DFT results

Task: estimate the ωB97X-D3(BJ) result for gaseous La(NH2)(NEtMe)2⁻ (doublet, anion of: amidobis(ethylmethylamido)lanthanum).
Answer: lowest Hirshfeld spin population on one ethylmethylamido ligand 0.04 and highest Hirshfeld spin population on one ethylmethylamido ligand 0.06